DFT results

formula & space group & case & method & remark & result \\
\hline
substrate-free ZrO$_{2}$ film 2 cation layers thick, cut parallel to the (110) plane of the tetragonal P42/nmc crystal & - & bare slab, lateral cell dimensions optimized, areas based on the original cut, indices in the 3.6 × 3.6 × 5.2 Å basis & r2SCAN on r2SCAN+rVV10 geometries & not checked against measurements; the film left that phase as it relaxed, and what it became depends on the search & slab energy in excess of the bulk crystal divided by the total area of both surfaces 0.726 J/m²; excess energy over the monoclinic bulk crystal (space group P21/c) 678.9 meV per cation; magnitude of the vacuum-level offset between the two faces 0.00 eV \\
a-GaZnO (Ga:Zn = 2:1) & - & O atom (neighbours Zn at 1.86 Å (which has 3 O), Ga at 1.90 Å (4 O), Ga at 1.90 Å (4 O); 3.92 Å from the defect) at an O vacancy (charge +2; the missing O was bonded to 2 Ga and 1 Zn; nearest metals Ga at 2.0 Å, Ga at 2.3 Å, Zn at 2.5 Å, Ga at 3.1 Å and Ga at 3.4 Å), convolved with a 1 eV broadening function, energies calibrated on the observed peak of ZnO & r2SCAN with half a core hole & not checked against measurements; a learned potential made the glass; includes a lasting rearrangement of the glass & O K-edge XAS cross section at the maximum of the sole peak 1.19 Mb \\
the reaction RuCp2* → Ru(Cp)* + (Cp)* on Al-terminated RuAl(100) precovered with 16.1 H per nm² & - & 1.61 nm² cell & harmonic transition-state theory on RPBE//rev-vdW-DF2 & any barrier to entering the layer is left out; the saddle is mainly another motion than the bond's breaking; may be too fast, as any rise to the separated fragments isn't counted & log10 of the probability of reaction per impinging gas molecule at 300 °C, provided the layer does not block it -13.3 \\
Hf grain-boundary diffusion in fcc Cu along the Σ5 (210)[001] symmetric tilt boundary & - & - & RPBE & the same calculation in r2SCAN missed its lab check & migration barrier of the Hf_Cu–V_Cu complex in the [001] direction 1.43 eV; migration barrier of the Hf_Cu–V_Cu complex in the [1$\bar{2}$0] direction 1.78 eV; E$_{m}$ of the Hf interstitial/interstitialcy along [001] 1.44 eV; E$_{m}$ of the Hf interstitial/interstitialcy along [1$\bar{2}$0] 1.44 eV \\
a-GaZnO (Ga:Zn = 1:2) & - & Ga atom (bonded to 4 O; 2.80 Å from the defect) at interstitial H (charge -1; as a hydroxyl; nearest metals Ga at 2.4 Å, Ga at 2.5 Å, Zn at 2.8 Å, Ga at 2.8 Å and Zn at 3.3 Å) & LAK on r2SCAN geometries & such values missed their lab check; a learned potential made the glass; it may ionize in a larger cell; metals trap two of the electrons, and in HSE06 such forms are almost never as stable as charge +1; includes a lasting rearrangement of the glass & gallium-71 quadrupolar coupling C_Q -19.0 MHz \\
cobalt silicide CoSi$_{2}$ & Fm$\bar{3}$m & vacancy-mediated migration of Ca, on the Si sublattice, in a pair with one Si vacancy & PBEsol on r2SCAN geometries & the same calculation in r2SCAN missed its lab check; an upper bound & E$_{a}$ for diffusion at constant c$_{v}$ 0.15 eV \\
surface reaction cyclo[C(CH$_{2}$CO)CHCHCHCH](ads) → cyclo[C(CH$_{2}$)CHCHCHCH](ads) + CO(ads) on Ir(100) & - & - & RPBE//rev-vdW-DF2 & not checked against measurements & energy change of the surface reaction, each species adsorbed on its own -1.27 eV \\
GaF3(01-12) at its fivefold site & - & ligand transfer F* + NbCl5 → Cl* + NbFCl4, which hands Cl to a top Ga atom (originally bonded to 5 F), 2.01 nm² cell & ωB97M-V//r2SCAN+rVV10 & r2SCAN+rVV10 missed its lab check on barriers; a lower path may exist; a more strongly bound state lies off this path; no saddle was found; the ligand ends on another atom & largest cumulative energy rise from any state to a later one on the reaction and desorption pathway 1.26 eV \\
m-HfO$_{2}$ & - & Li$_{\mathrm{i}}$-Ti$_{\mathrm{Hf}}$, net magnetization 1 μB (q = 0), 2 μB (q = -1) & DD-r2SCAN & the host also self-traps holes; such values missed their lab check & emission FWHM at 0 K for hole capture in charge state -1 0.55 eV \\
Cu diffusion along the Σ11 (332)[1-10] symmetric tilt grain boundary in fcc Al & - & - & RPBE & the same calculation in r2SCAN missed its lab check & ΔE$_{sub}$ of Cu relative to the most stable Cu state there 0.17 eV; E(Cu_Al + V_Al pair) − E(most stable Cu state there) 0.43 eV; interstitial or interstitialcy Cu defect energy, with the most stable Cu state there as zero 0.00 eV \\
gallium nitride GaN & - & Ta$_{\mathrm{i}}$ defect, net spin moment: 1 μB for charge +2, 0 μB for charge +1, metastable defect configuration for charge +1 & r²SCAN & the same atoms are lower as another defect; one charge would lose its carrier to a band; one vibration describes it poorly; from an extrapolated curve; such values missed their lab check & Huang–Rhys factor on the q = +1 potential energy surface, starting from the q = +2 structure 29 \\
one Cr atom on unsupported 1H-MoS$_{2}$ monolayer at 4% biaxial tensile strain with a closest pair of S vacancies split between the two faces & - & - & HSE06+rVV10 on r2SCAN+rVV10 geometries & the same calculation in r2SCAN+rVV10 missed its lab check & E$_{sheet}$ + E$_{free}$ atom − E$_{sheet}$+atom at the most stable site 3.25 eV; energy of the transition state for crossing the sheet, with the free atom as zero -1.40 eV; most favourable site energy, adatom on the perfect sheet taken as zero -1.37 eV; E$_{TS}$ for penetration vs. adatom on the pristine sheet 0.48 eV \\
argutite (GeO$_{2}$) & - & C$_{\mathrm{O}}$ defect, q = -1, spin 1/2, defects at 1×10²⁶ m⁻³, phonon-electron scattering omitted, mean over crystal directions & PBEsol (partly with r2SCAN force constants) + T-matrix and Boltzmann transport & the same calculation in r2SCAN missed its lab check on dopants that give free carriers; the defect's scattering is probably a little low; leaves out scattering by the defect's spin or reorientation & lattice thermal conductivity (LTC) at T = 200 K 68.1 W/m·K; lattice thermal conductivity (LTC) at T = 400 K 29.3 W/m·K; lattice thermal conductivity (LTC) at T = 600 K 18.7 W/m·K \\
the reaction NH3* → NH2* + H* on Ru(0001) precovered with 9.8 CO per nm² & - & 1.02 nm² cell & harmonic transition-state theory on r2SCAN+rVV10//rev-vdW-DF2 & the same calculation in rev-vdW-DF2 missed its lab check on clean surfaces' barriers & log10 of the forward rate constant in s⁻¹ at 200 °C -3.5; log10 of the forward rate constant in s⁻¹ at 300 °C -0.6; log10 of the forward rate constant in s⁻¹ at 400 °C 1.5; log10 of the reverse rate coefficient in s⁻¹ per surface site at 300 °C, for unit coverages of the reacting species 2.2 \\
Si(100)-(2×1), with one H on each dimer atom & - & reaction Si-H* + Si(NMe2)4 → Si-Si(NMe2)3* + HNMe2 (ligand exchange on a hydrogen-ended surface), 1.18 nm² cell & r2SCAN+rVV10 & the saddle covers only part of the step; so low a frequency is only rough & lower bound for the imaginary frequency ν‡ at the saddle point 47 1/cm \\
shorted FeCAP made of (001)-oriented Pca21 Hf$_{0.5}$Zr$_{0.5}$O$_{2}$ and (111)-oriented, tantalum-terminated TaN electrodes & - & t = 8 cation planes, cation-ordered alloy, rock-salt TaN strained to lattice-match the film, sharp single-domain model, P measured from the cubic fluorite phase, 1/2 O vacancies per outermost cation at the top interface, P directed away from the top interface & PBEsol on r2SCAN+rVV10 geometries & not checked against measurements; an electrode reconstructed; an electrode reconstructed in the reference capacitor; includes any change in the interface's reconstruction & formation energy of the O-deficient interface from the stoichiometric one, referenced to O$_{2}$ at 0 K without correction 4.88 eV per O removed \\